Simulation summary

With r2SCAN meta-GGA, we obtain for Ag segregated at the Σ9 (114)[1-10] symmetric tilt grain boundary in fcc Rh (Rh substitutional site, 1.7 Å off the boundary plane, 1 solute/1.23 nm²) (remark: this method missed its lab check) a ΔE_seg (bulk Rh substitutional reference, negative = exothermic segregation) of -0.15 eV.

Calculations on Mo at the Rh(111)/TiN(111) coincidence interface with N-terminated TiN (on the most strongly compressed Rh site, 1.00 nm²/solute, 16:13 matched surface cells, rotated 13.9°, TiN strained by -0.4%/-0.4%) with r2SCAN meta-GGA (remark: not checked against measurements; an idealized interface, with no sites tried inside the TiN) yield a ΔE_seg (bulk Rh substitutional reference, negative = exothermic segregation) of -0.31 eV.

Calculations on Cu impurity at the coincidence interface of (111)-oriented Rh and (0001)-oriented Ti (interfacial solute density of one atom per 1.00 nm², 16:13 surface cells in coincidence at 13.9°, titanium layer strained by 1.6% and 1.6%) with RPBE (remark: not checked against measurements; an idealized interface, with no sites tried inside the Ti; a lower structure may exist) yield a segregation energy at the most stable site, relative to a substitutional site in bulk Rh (negative = favorable segregation) of -0.21 eV.

With r2SCAN meta-GGA, we obtain for Mg at the coincidence interface of Rh(111) with cubic (3C) SiC(111) terminated by Si (solute replacing Rh, d = 1.0 Å from the interface plane, solute density 1/0.75 nm⁻², coincidence cell 4:3, twist 30°, ε(SiC) = 0.7%, 0.7%) (remark: not checked against measurements; an idealized interface, with no sites tried inside the SiC) a ΔE_seg (bulk Rh substitutional reference, negative = exothermic segregation) of -0.33 eV.